First-principles data

reaction chd* → cyclo[CH2CHCHCHCHCH]* + H* on Ru(0001) precovered with 9.8 O per nm², 1.02 nm² cell, chd: 1,3-cyclohexadiene
functional: r2SCAN+rVV10//rev-vdW-DF2
remark: not checked against measurements; the layer rearranges into a higher form than its reference, and a lower one may exist; an adsorbed state may be short-lived
surface reaction energy ΔE, each adsorbate in its own cell: -0.46 eV

SiH₂I₂* dissociation to SiHI₂* + H* over Si-precovered, Si-terminated CoSi₂(111) (16.1 adatoms/nm²), 1.12 nm² cell
functional: rev-vdW-DF2
remark: not checked against measurements
surface reaction energy ΔE, each adsorbate in its own cell: -0.87 eV

the reaction SiHI* → SiH* + I* on Si-terminated NbSi2(10-12)
functional: r2SCAN+rVV10//rev-vdW-DF2
remark: not checked against measurements
surface reaction energy ΔE, each adsorbate in its own cell: -0.80 eV

α-cristobalite SiO2(101) with 4.9 single silanols per nm², etch step (*O)3Hf(OH) + HCl(g) → (*O)3HfCl + H2O(g) (HCl replacing OH; Hf in place of the reacting Si atom), 1.63 nm² cell
functional: rev-vdW-DF2//r2SCAN+rVV10
remark: not checked against measurements
ΔE_rxn with reactants and products at infinite separation: -0.33 eV
reaction energy from separated reactants to adsorbed products: -0.93 eV
energy required to desorb the volatile reaction product: 0.60 eV

amorphous-phase Si₂N₂O, reaction Si-N + HBr → Si-Br + H-N of one molecule with one Si-N bond, lowest found in a search over such bonds
functional: rev-vdW-DF2 on r2SCAN+rVV10 geometries
remark: the same calculation in r2SCAN+rVV10 missed its lab check on reaction energies; a learned potential made the glass
net reaction energy E_rxn (reference: molecule in vacuum and empty glass matrix, negative values favorable): -0.69 eV

cyclo[CCHCHCHCHCH]* to cyclo[CCCHCHCHCH]* + H* over Ru/Si-terminated CsCl-type RuSi(110)
functional: optB88-vdW//rev-vdW-DF2
remark: not checked against measurements
surface reaction energy ΔE, each adsorbate in its own cell: 0.55 eV

Rh(111) clean surface, reaction Br* + H* → HBr (ligand's removal by adsorbed hydrogen; following HBr → Br* + H*), 0.99 nm² cell
functional: rev-vdW-DF2//r2SCAN+rVV10
remark: not checked against measurements; its electronic state is in doubt; r2SCAN+rVV10's magnetism here may be an artefact
reaction energy including product desorption: 2.22 eV

*Al(N(CH₃)₂)2Cl → *Al(N(CH₃)₂)2 + *Cl over θ-CuAl₂(001) (Al-terminated)
functional: rev-vdW-DF2
remark: this method puts whole depositions too far uphill
surface reaction energy ΔE, each adsorbate in its own cell: 0.48 eV

MoOCl₄* + Zn* → MoOCl₃* + ZnCl* on Mo(110)
functional: rev-vdW-DF2
remark: this method puts whole depositions too far uphill
surface reaction energy ΔE, each adsorbate in its own cell: -0.42 eV

the reaction AlBrCl2* → AlCl2* + Br* on Al-terminated Al3Ti(110)
functional: r2SCAN+rVV10//rev-vdW-DF2
remark: this method puts whole depositions too far uphill
surface reaction energy ΔE, each adsorbate in its own cell: 0.16 eV

amorphous Al2O3 with 7.2 OH per nm², reaction nPrCOOH → C4H7O2* + H* (nPrCOOH = butanoic acid), 1.11 nm² cell
functional: optB88-vdW//r2SCAN+rVV10
remark: not checked against measurements; one patch of a glass that a learned potential made; other bonds change too; the slab has a lower form
reaction energy with the products still adsorbed, referenced to the separated reactants: -1.67 eV

surface reaction CH₃OH_ads → CH₃_ads + OH_ads at the Al/Ni-terminated (110) surface of NiAl
functional: r2SCAN+rVV10//rev-vdW-DF2
remark: not checked against measurements
surface reaction energy ΔE, each adsorbate in its own cell: -0.61 eV

amorphous HfO2 with 6.7 OH per nm², reaction O-H* + HfCp(NMe2)3 → O-Hf(C5H5)(NMe2)2* + HNMe2 (HfCp(NMe2)3 = (cyclopentadienyl)tris(dimethylamido)hafnium) at a full inhibitor layer of aniline (bound by aniline + OH* → C6H6N* + H2O; 4.2 per nm²), 1.19 nm² cell
functional: ωB97M-V//r2SCAN+rVV10
remark: not checked against measurements; a spectator ligand has slipped on or left its metal; a surface atom is drawn up, over an unknown barrier; one patch of a glass that a learned potential made
reaction energy with the products still adsorbed, referenced to the separated reactants: 0.84 eV

scission of surface-bound Ir(CH₂CHCH)(CO)₃ into surface-bound Ir(CO)₃ and CH₂CHCH on Ir(211)
functional: rev-vdW-DF2
remark: this method puts whole depositions too far uphill
surface reaction energy ΔE, each adsorbate in its own cell: -1.57 eV

H loss from SiHBr₃* to give SiBr₃* and H* on the Si-terminated (101̄1) facet of hexagonal-phase MoSi₂
functional: rev-vdW-DF2
remark: not checked against measurements; the surface itself rearranges
surface reaction energy ΔE, each adsorbate in its own cell: -0.82 eV

surface reaction SiF₂CH₃_ads → SiFCH₃_ads + F_ads on single-crystal W(110)
functional: rev-vdW-DF2
remark: not checked against measurements
surface reaction energy ΔE, each adsorbate in its own cell: 0.16 eV

SiH₂Cl(ads) → SiHCl(ads) + H(ads) on Si-terminated IrSi(011) (axes b < a < c)
functional: optB88-vdW//rev-vdW-DF2
remark: not checked against measurements
surface reaction energy ΔE, each adsorbate in its own cell: -0.22 eV

reaction Sc(Me-amd)2* + H* → Sc(Me-amd)* + HMe-amd* on Al/Sc-terminated Al3Sc(111), HMe-amd: N,N'-dimethylacetamidine, Me-amd: N,N'-dimethylacetamidinate
functional: RPBE//rev-vdW-DF2
remark: this method puts whole depositions too far uphill
surface reaction energy ΔE, each adsorbate in its own cell: 1.33 eV

elementary step Ta(NH₂)I₂* → Ta(NH₂)I* + I* on the N-terminated (101̄1) surface of ε-phase TaN
functional: optB88-vdW//rev-vdW-DF2
remark: this method puts whole depositions too far uphill
surface reaction energy ΔE, each adsorbate in its own cell: -0.47 eV

amorphous Si3N4 with 4.3 NH2 and 4.3 NH per nm², reaction Ru(C6H6)(chd) → Ru(C6H6)* + chd (Ru(C6H6)(chd) = (benzene)(1,3-cyclohexadiene)ruthenium) at a full inhibitor layer of acetic acid (bound by AcOH + NH2* → C2H3O2* + NH3; 4.3 per nm²), 1.16 nm² cell
functional: optB88-vdW//r2SCAN+rVV10
remark: not checked against measurements; its edge-sharing tetrahedra may be unusually reactive; one patch of a glass that a learned potential made; the slab has a lower form
reaction energy between isolated reactants and isolated products: 2.19 eV

the reaction Pt(MeCp)(CH3)* → Pt(CH3)* + (MeCp)* on Pt(111)
functional: optB88-vdW//rev-vdW-DF2
remark: this method puts whole depositions too far uphill
surface reaction energy ΔE, each adsorbate in its own cell: -0.07 eV

Al–F bond cleavage in Al(N(CH₃)₂)F* to give Al(N(CH₃)₂)* + F* on Al-terminated γ-TiAl(110)
functional: RPBE//rev-vdW-DF2
remark: this method puts whole depositions too far uphill
surface reaction energy ΔE, each adsorbate in its own cell: 0.88 eV

*SiF₄ → *SiF₃ + *F on the Ni/Si-terminated NiSi(111) facet
functional: RPBE//rev-vdW-DF2
remark: not checked against measurements
surface reaction energy ΔE, each adsorbate in its own cell: -0.91 eV

H-terminated Si(110) (one H per surface Si atom), etch step (*Si)SiF3 + HF(g) → *SiH + SiF4(g) (HF breaking the last Si-Si back bond; once the site has reacted with 2 HF), 1.25 nm² cell
functional: HSE06-D3(BJ)//r2SCAN+rVV10
remark: not checked against measurements; may include the relief of strain in an etched pit
ΔE_rxn with reactants and products at infinite separation: -2.37 eV
reaction energy from separated reactants to adsorbed products: -2.64 eV
energy required to desorb the volatile reaction product: 0.26 eV

Al(C₂H₅)F₂* dissociation to AlF₂* + C₂H₅* on RuAl(100)-Al
functional: RPBE//rev-vdW-DF2
remark: this method puts whole depositions too far uphill
surface reaction energy ΔE, each adsorbate in its own cell: 0.77 eV

bare Cu(111), reaction Hf(NMe2)4 → C8H23HfN4* + H* (by C-H scission; Hf(NMe2)4 = tetrakis(dimethylamido)hafnium) at a full inhibitor layer of ethanol (bound by EtOH → C2H5O* + ½ H2; 4.7 per nm²), less one molecule per cell,, 1.48 nm² cell
functional: r2SCAN+rVV10
remark: not checked against measurements; the inhibitors move aside, over an unknown barrier
reaction energy with the products still adsorbed, referenced to the separated reactants: 0.10 eV

conversion of surface-bound SiI₃OC(CH₃)(CHC(CH₃)(O)) to surface-bound SiI₂OC(CH₃)(CHC(CH₃)(O)) plus one I adatom on the silicon-terminated (011) face of PtSi (b the shortest axis, c the longest)
functional: r2SCAN+rVV10//rev-vdW-DF2
remark: not checked against measurements; a lower, chelated state may have been missed
surface reaction energy ΔE, each adsorbate in its own cell: -1.71 eV

OH-terminated amorphous TiO₂ (4.1 OH nm⁻²), reaction O-H* + Ru(chd)(CO)3 → O-Ru(CO)3(chd·H)* (Ru(chd)(CO)3 = tricarbonyl(1,3-cyclohexadiene)ruthenium), 1.46 nm² cell
functional: HSE06-D3(BJ)//r2SCAN+rVV10
remark: not checked against measurements; one patch of a glass that a learned potential made
reaction energy with the products still adsorbed, referenced to the separated reactants: -1.10 eV

CH₃C(CH₂)OH(ads) → CH₃C(CH)OH(ads) + H(ads) on Si-terminated RhSi(011) (MnP type, axes b < a < c)
functional: r2SCAN+rVV10//rev-vdW-DF2
remark: not checked against measurements
surface reaction energy ΔE, each adsorbate in its own cell: 0.01 eV

reaction Co(Me-amd)2* + H* → Co(Me-amd)* + HMe-amd* on Co/Si-terminated CoSi(100), HMe-amd: N,N'-dimethylacetamidine, Me-amd: N,N'-dimethylacetamidinate
functional: rev-vdW-DF2
remark: this method puts whole depositions too far uphill
surface reaction energy ΔE, each adsorbate in its own cell: 0.25 eV

amorphous WO₃ with an OH density of 4.1 nm⁻², as a model of native W oxide, reaction O-H* + Ru(EtCp)2 → O-Ru(EtCp)* + EtCpH (Ru(EtCp)2 = bis(ethylcyclopentadienyl)ruthenium) at a full inhibitor layer of bis(dimethylamino)dimethylsilane (bound by SiMe2(NMe2)2 + 2 H* → SiC4H13N* + C2H7N; 2.0 per nm²), less one molecule per cell,, 1.46 nm² cell
functional: optB88-vdW//r2SCAN+rVV10
remark: not checked against measurements; one patch of a glass that a learned potential made
reaction energy with the products still adsorbed, referenced to the separated reactants: 0.30 eV
reaction energy between isolated reactants and isolated products: 0.58 eV

*CH₃NCH → *CH₂NCH + *H on TaSi₂(101̄2) (Si-terminated)
functional: RPBE//rev-vdW-DF2
remark: not checked against measurements; the surface itself rearranges
surface reaction energy ΔE, each adsorbate in its own cell: 0.11 eV